r2SCAN predicts that RuCrTaTi (P4mm) has a saturation magnetization of 0.15 T and a spin polarisation P(E_F) of -54 %.